DFT-PBEsol gives Cd5STe4 (Cm) a formation energy of -0.4 eV per atom.
DFT-r2SCAN gives MgCd5Ga2 (Amm2) a formation energy of 0.0 eV per atom.